Simulation summary

Co8Pt [I4/mmm]
functional: PBEsol+DMFT
theoretical band-gap energy: 0.00 eV

Zr2Pr2O5S2 [I4/mmm, tetragonal], at 10 GPa
functional: PBEsol
net magnetization: 0.36 μB/atom